Q: What does r2SCAN give for germanium at the yttrium position (GeY) in cubic Y2O3 (net charge +1, at the Y lattice position having 6 O atoms 2.25 to 2.33 Å away) (remark: such values missed their lab check, which had only other elements)?
A: The Y 3d binding-energy shift from the defect-free crystal in the initial-state approximation (average of 2 atoms 3.6 Å from the defect center) is 0.12 eV, the initial-state Y 3d core-level binding energy shift relative to the pristine crystal, averaged over 2 atoms at 3.7 Å from the defect center (lower value of 2 inequivalent site types at that distance) is 0.23 eV, the initial-state ΔE_B(Y 3d) w.r.t. perfect crystal (avg. of 2 atoms at r = 3.7 Å from defect center, higher-valued of 2 site types at this r) is 0.37 eV, the Y 3d binding-energy shift from the defect-free crystal in the initial-state approximation (average of 4 atoms 3.8 Å from the defect center) is 0.40 eV and the Y 3d binding-energy shift from the defect-free crystal in the initial-state approximation (average of 2 atoms 4.0 Å from the defect center) is 0.59 eV.